First-principles data

Calculations on a surface Ge atom (bonded to 3 Ge, and to O of the adsorbate; 0.5 Å below the adsorbate-free surface's top heavy atom) beside intact adsorbed MoO2Cl2 on bare Ge(100), with buckled dimers (p(2×2)) (coverage 0.78 per nm²) with HSE06 ΔSCF on r2SCAN+rVV10 geometries (remark: its lab check passed, but had no case like this; a 3p hole stands in for the 3d one) yield a core-level Ge 3d5/2 binding energy (from the vacuum level of the adsorbate-free surface, calibrated to one measured line) of 34.26 eV and a core-level Ge 3d5/2 binding-energy shift (relative to the substrate's own line) of 0.44 eV.